Computed values

Formula & Symmetry & Case & Theory & Remark & Result \\
\hline
V4NiGa & Cmmm & (100) surface, film 9.8 angstroms in thickness & HISS & - & density of states within about 0.2 eV of the Fermi level 0.520 states/eV per atom \\
RuCuAl3 & I4mm & - & MVS & - & density of states within about 0.2 eV of the Fermi level 0.231 states/eV per atom \\
SrMg3Cu & P21/m & (110) surface, 8.1 Å film & r2SCAN & - & density of states within about 0.2 eV of the Fermi level 0.588 states/eV per atom \\
Co3PtPd & R3m & (11-20) surface, 5.3 Å film & PBEsol & - & density of states within about 0.2 eV of the Fermi level 1.141 states/eV per atom; spin polarisation near the Fermi level -76.05 %; largest spin moment on one atom 2.050 μB \\
La3AuAg3 & Imm2 & - & PBEsol & - & density of states within about 0.2 eV of the Fermi level 0.905 states/eV per atom \\
LaGa2Al4 & Cmmm & (100) surface, film 4.2 angstroms in thickness & r2SCAN+SOC & doubtful & density of states within about 0.2 eV of the Fermi level 0.395 states/eV per atom \\
La2CuZnSi2 & P-6m2 & (11-20) surface, film 8.3 angstroms in thickness & r2SCAN & - & density of states within about 0.2 eV of the Fermi level 0.690 states/eV per atom \\
Sr4Mg3Ag & - & (110) film, ~11 Å thick, indexed on the ordered crystal's axes, outermost Sr replaced by Ca & r2SCAN & - & density of states within about 0.2 eV of the Fermi level 0.870 states/eV per atom \\
Ag5Cu3 & I4mm & (100) surface, film 7.9 angstroms in thickness & HSE06 & doubtful & density of states within about 0.2 eV of the Fermi level 0.288 states/eV per atom \\
HfTiSi4 & Pmma & (100) surface, 9.0 Å film & r2SCAN & - & density of states within about 0.2 eV of the Fermi level 0.343 states/eV per atom \\
VW2Ge3Si3 & I4mm & (110) surface, film 4.6 angstroms in thickness & GAM & - & density of states within about 0.2 eV of the Fermi level 0.614 states/eV per atom \\
PdNiSn & - & (010) film, roughly 9 angstroms thick, using the ordered phase's crystallographic axes & PBEsol & - & density of states within about 0.2 eV of the Fermi level 0.601 states/eV per atom \\